Computed values

α-cristobalite SiO₂(101) with 4.9 Q³ silanols/nm², surface O atom (bonded to H and Si, and to Al of the adsorbate; 0.3 Å below the adsorbate-free surface's top heavy atom) beside intact adsorbed AlH3(NEtMe2), coverage 0.61 × 10¹⁴ cm⁻² by PBEsol ΔSCF on r2SCAN+rVV10 geometries (remark: its lab check passed, but had no case like this) → O 1s binding energy (referenced to the vacuum level of the adsorbate-free surface, calibrated to one measured line) 538.82 eV, O 1s relative binding energy (substrate line set to zero) 0.88 eV
bare monoclinic-phase HfO₂ (1̄11) substrate, O atom (bonded to H and C, and to Hf of the surface; donating an H bond to O) of intact adsorbed EtOH, coverage 0.76 × 10¹⁴ cm⁻² by PBEsol ΔSCF on r2SCAN+rVV10 geometries (remark: its lab check passed, but had no case like this) → O 1s binding energy (referenced to the vacuum level of the adsorbate-free surface, calibrated to one measured line) 537.81 eV, O 1s relative binding energy (substrate line set to zero) 2.15 eV
pristine α-Al₂O₃(0001), surface O atom (bonded to 3 Al, and to B of the adsorbate; 0.1 Å above the adsorbate-free surface's top heavy atom) beside intact adsorbed BF3, coverage 0.73 × 10¹⁴ cm⁻² by r2SCAN ΔSCF on r2SCAN+rVV10 geometries (remark: its lab check passed, but had no case like this; partly dissociated, with a bond stretched by over 18%) → O 1s binding energy (referenced to the vacuum level of the adsorbate-free surface, calibrated to one measured line) 537.27 eV, O 1s relative binding energy (substrate line set to zero) 1.93 eV, initial-state O 1s chemical shift referenced to the substrate signal 1.38 eV, final-state component of the O 1s CLS (referenced to the substrate line) 0.55 eV